Relaxed structures from a DFT study of the reaction Si2H6* → SiH3SiH2* + H* on Si-terminated tetragonal MoSi2(112) precovered with 9.7 CO per nm²

They can include metastable forms and reference structures, such as a clean host or a free molecule. Learned potentials proposed many of the starting structures, and made any amorphous part.

A slab (C12Mo24O12Si60), relaxed in rev-vdW-DF2 with the first 48 atoms held:
108
Lattice="12.8556 0 0 -3.222 9.6417 0 0 0 27.5" pbc="T T F"
Si 3.178 3.18 6
Si 9.606 3.18 6
Si -0.039 6.394 6
Si 6.389 6.394 6
Si 3.172 9.608 6
Si 9.6 9.608 6
Si 5.609 2.397 6.673
Si 12.036 2.397 6.673
Si 2.392 5.611 6.673
Si 8.82 5.611 6.673
Si -0.825 8.825 6.673
Si 5.603 8.825 6.673
Mo 1.581 1.583 7.321
Mo 8.009 1.583 7.321
Mo 4.793 4.797 7.321
Mo 11.22 4.797 7.321
Mo 1.576 8.011 7.321
Mo 8.004 8.011 7.321
Si 3.982 0.769 7.968
Si 10.41 0.769 7.968
Si 0.765 3.983 7.968
Si 7.193 3.983 7.968
Si 3.977 7.197 7.968
Si 10.404 7.197 7.968
Si 3.196 3.199 8.641
Si 9.624 3.199 8.641
Si -0.02 6.413 8.641
Si 6.407 6.413 8.641
Si 3.191 9.627 8.641
Si 9.619 9.627 8.641
Mo 5.597 2.385 9.289
Mo 12.024 2.385 9.289
Mo 2.38 5.599 9.289
Mo 8.808 5.599 9.289
Mo -0.836 8.813 9.289
Mo 5.591 8.813 9.289
Si 1.57 1.571 9.937
Si 7.997 1.571 9.937
Si 4.781 4.785 9.937
Si 11.209 4.785 9.937
Si 1.564 7.999 9.937
Si 7.992 7.999 9.937
Si 4 0.787 10.609
Si 10.428 0.787 10.609
Si 0.784 4.001 10.609
Si 7.212 4.001 10.609
Si 3.995 7.215 10.609
Si 10.423 7.215 10.609
Mo 9.605 9.63 11.24
Mo 3.218 3.192 11.287
Mo 9.606 3.168 11.328
Mo -0.072 6.427 11.316
Mo 6.415 6.402 11.308
Mo 3.18 9.609 11.322
Si 8.902 5.535 11.823
Si 2.417 5.568 11.795
Si -0.792 2.373 11.942
Si 5.571 2.389 11.947
Si 5.554 8.833 11.912
Si -0.897 8.851 11.948
Si 7.989 8.203 12.338
Si 8.032 1.607 12.65
Si 4.816 4.809 12.604
Si 11.232 4.813 12.648
Si 1.476 7.997 12.709
Si 1.49 1.505 12.873
Mo 0.781 4.059 13.106
Mo 4.035 0.77 13.321
Mo 10.412 0.815 13.298
Mo 7.225 4.019 13.334
Mo 4.047 7.236 13.35
Mo 10.315 7.259 13.291
Si 7.752 6.397 13.779
Si 3.204 9.614 13.819
Si 9.702 3.263 13.891
Si 2.987 3.164 14.023
Si -0.155 6.292 14.042
Si 2.174 5.794 14.148
Si 9.142 9.239 14.272
Si 6.201 8.227 14.434
Si -0.39 2.476 14.566
Si 5.554 2.532 14.555
Si -0.902 8.923 14.698
C 0.634 0.939 14.818
Si 5.484 5.732 14.912
C 10.135 6.481 15.121
C 9.971 0.953 15.246
C 3.489 7.692 15.237
C 4.127 0.596 15.328
C 4.226 3.567 15.316
C 7.692 3.94 15.298
C 6.693 1.242 15.427
O 1.603 0.488 15.714
C 11.15 3.346 15.664
C -0.093 7.427 15.671
O 4.531 4.75 15.933
O 10.002 6.146 16.226
C 6.143 7.201 16.158
C 8.755 8.816 16.167
O 9.814 1.014 16.4
O 7.886 3.943 16.445
O 3.21 7.851 16.357
O 4.259 0.514 16.484
O 7.176 1.005 16.483
O 10.929 3.697 16.758
O 0.248 7.213 16.797
O 6.378 7.245 17.317
O 8.854 8.748 17.299
